First-principles data

compound, space group, theory, formation energy from the elements [eV atom⁻¹]
MnCoPt3, Cmcm, r2SCAN, -0.39
Ba3Cu2O4F2, I4/mmm, r2SCAN, -2.47
TiTaS3, P21/m, r2SCAN, -1.38
K3H2I, P-3m1, r²SCAN+rVV10, -0.72
Nb2Fe3Zn, P63/mmc, r2SCAN, -0.06
Cs2TlRuOF5, I4mm, r2SCAN, -2.29
YScPtZn, F-43m, r2SCAN, -0.83
C6H2Cl2INO2, Pnma, r²SCAN+rVV10, -0.02
LaIrAl4, Cmcm, r2SCAN, -0.73
Ba4PaPu3O12, C2/m, r2SCAN, -3.41
K2LaPuO6, Fm-3m, r2SCAN, -2.69
V4Ni2Rh3, C2/m, r2SCAN, -0.29